According to HSE, substitutional Fe on the B site in Al7BN8 in Cm, No. 8 (chemically ordered alloy) has a nearest-neighbour Fe–N distance, charge state +1 of 1.90 Å, a magnitude of the Fe displacement from its lattice site for defect charge +1 of 0.10 Å, a nearest-neighbour Fe–N distance, charge state 0 of 1.96 Å, a magnitude of the Fe displacement from its lattice site for defect charge 0 of 0.08 Å, a nearest-neighbour Fe–N distance, charge state -1 of 2.06 Å and a magnitude of the Fe displacement from its lattice site for defect charge -1 of 0.10 Å. According to r2SCAN on HSE06 geometries, the complex formed by substitutional O on the N site and a B vacancy in c-BN (charge -1, spin 1/2, about Cs symmetry, nucleus: O with 3 B at 1.52 Å, part of the defect, 2.82 Å from the atom with the most spin) has a ¹⁷O quadrupolar coupling constant C_Q of 8.36 MHz and a spin density integrated over the atom's Voronoi cell of 0.002 electrons.